Simulation summary

r2SCAN meta-GGA gives Fe₇Ga₃ intermetallic (C2/m) a formation energy of -0.1 eV atom⁻¹. r2SCAN meta-GGA predicts that the magnesium niobium vanadium oxide Mg₂Nb₂VO₈ (C2/c) has a K_0 of 154 GPa.